* (11-20)-oriented Nb₂CP surface (space group P6₃/mmc, hexagonal), 8.2 Å thick film: r2SCAN electron work function 4.10 eV
* Rh-Pt compound RhPt₃ (space group R-3m, rhombohedral), (11-20) facet, 12.4 Å thick film: HSE06 electron work function 5.17 eV
* Mg-Zn-Al compound Mg₂Zn₂Al, (100)-oriented film, slab thickness of about 13 Å, surface indexed in the ordered cell: r2SCAN electron work function 3.80 eV
* Au-Ag compound Au₂Ag₃ (space group Immm, orthorhombic), (0 1 0) facet, 8.2 Å thick film: r2SCAN+rVV10 electron work function 4.52 eV
* lanthanum gold silicide (La₃Au₂Si₄) (space group C2/m, monoclinic), (0 1 0) facet, 8.5 Å thick film: optB88-vdW electron work function 3.31 eV
* Ca-Pd-Au-Ga compound CaPdAuGa₂, (100)-oriented film, slab thickness of about 8 Å, surface indexed in the ordered cell: HSE06 electron work function 3.83 eV
* Fe-Ir compound Fe₃Ir (space group Pmmn, orthorhombic), (1 0 0) facet, 6.0 Å thick film: HISS (remark: doubtful: the result may owe much to the strain of another method's geometry) electron work function 4.88 eV
* barium manganese iridium arsenide (BaMnIrAs₂) (space group I-4m2, tetragonal), (1 0 0) facet, 5.9 Å thick film: r2SCAN (remark: not the ground state) electron work function 2.96 eV
* Zr2Si (space group P-62m), (10-10) surface, 12.7 Å film: HSEsol electron work function 3.61 eV
* barium lanthanum oxide (Ba₂LaO₃), (001)-oriented film, around 12 Å in thickness, indices relative to the ordered structure's axes, outermost Ba exchanged for Ca: MS-B86bl electron work function 2.68 eV
* Mg-Ti-Ir compound MgTi₂Ir₂, (101)-oriented film, around 11 Å in thickness, indices relative to the ordered structure's axes, outermost Ir exchanged for Ru: r2SCAN electron work function 3.71 eV
* NpSb (space group Fm-3m), (001) surface, 12.2 Å film: PBEsol electron work function 4.26 eV
* Ba-Sr-Pd compound BaSr₂Pd₂ (space group Cmc2₁, orthorhombic), (1 1 0) facet, 13.2 Å thick film: r2SCAN electron work function 2.52 eV
* nickel germanide (Ni₅Ge) (space group Cmmm, orthorhombic), (1 0 0) facet, 7.1 Å thick film: r2SCAN electron work function 4.88 eV
* titanium indium nitride (Ti₆In₂N), (111)-oriented film, slab thickness of about 10 Å, surface indexed in the ordered cell: HSE06 electron work function 4.61 eV
* Ti4MoNi (space group P4/mmm), (110) surface, 8.7 Å film: PBEsol electron work function 4.35 eV
* Ta-V-Mo compound Ta₂VMo₃ (space group P4/mmm, tetragonal), (1 0 1) facet, 9.0 Å thick film: BEEF-vdW electron work function 3.98 eV
* Ba-Mg-Ga compound BaMgGa₃ (space group I-4m2, tetragonal), (1 0 0) facet, 13.5 Å thick film: HSE06 electron work function 3.45 eV
* zirconium titanium silicide (ZrTiSi) (space group I4/mmm, tetragonal), (0 0 1) facet, 22.0 Å thick film: HSE12s electron work function 3.33 eV
* barium silver arsenide (Ba₂Ag₆As₅) (space group I4/mmm, tetragonal), (1 0 1) facet, 13.4 Å thick film: PBEsol electron work function 4.13 eV
* vanadium oxide (VO₂) (space group Cmcm, orthorhombic), (1 1 0) facet, 9.3 Å thick film: WC electron work function 4.17 eV; vs lab value: VO2 (P21/c): work function = 4.81 eV
* Zr-Ti-Mn compound ZrTi₄Mn (space group C2/m, monoclinic), (0 1 0) facet, 8.9 Å thick film: LDA electron work function 4.15 eV
* Ti-Mo-Zn compound Ti₅MoZn₄ (space group P4/mmm, tetragonal), (1 1 0) facet, 6.7 Å thick film: PBEsol electron work function 4.42 eV
* Ba-Mg-Pt compound BaMg₅Pt₂ (space group Immm, orthorhombic), (0 1 0) facet, 12.2 Å thick film: PBEsol electron work function 3.18 eV